Simulation summary

formula; space group; system; theory; valence band maximum below the vacuum level [eV]
orthorhombic Pb2CdS3; Cmcm, #63; (001) surface plane, film thickness 5.8 Å; r²SCAN; 4.79
tetragonal Cs2CaI4; I4/mmm, #139; (100) surface plane, film thickness 9.1 Å; HSE06; 5.92
tetragonal K4AgCl5; I4, #79; (100) surface plane, film thickness 4.8 Å; PBEsol; 4.87
rhombohedral CrI3; -; atomically thin sheet, 1L; HISS; 6.71
Sr2P2O7; C2/m; (110) surface, 17.0 Å film; vdW-DF-C09; 5.11
orthorhombic ordered In0.2Ga0.2Al0.6P; Imm2, #44; (100) surface plane, film thickness 5.9 Å; HSE06; 5.90
tetragonal SrSeO4; I4_1/a, #88; (001) surface plane, film thickness 6.1 Å; HLE17; 8.98
tetragonal RaSr2F6; I4/mmm, #139; (100) surface plane, film thickness 6.3 Å; HSE12; 7.96
rhombohedral In3Al2N4As; R3m, #160; (11-20) surface plane, film thickness 7.0 Å; HSE06; 5.24
Ga2PAs; P21/m; (010) surface, 9.8 Å film; HSE06; 5.34
orthorhombic ordered Sc0.6Ga0.4N; Immm, #71; (010) surface plane, film thickness 6.7 Å; LDA; 4.51
rhombohedral NiSnO3; R-3, #148; (10-11) surface plane, film thickness 8.6 Å; HSE06; 7.57
tetragonal ordered PbS0.2Se0.8; I4/m, #87; (100) surface plane, film thickness 9.6 Å; N12; 4.35
Ag2HgGeSSe3; Cm; (010) surface, 12.4 Å film; PBEsol; 5.78
Be2HgZnS4; Cm; (010) surface, 3.7 Å film; r²SCAN; 6.71
tetragonal Rb2SrSnTe4; I-42m, #121; (001) surface plane, film thickness 11.9 Å; r²SCAN; 5.25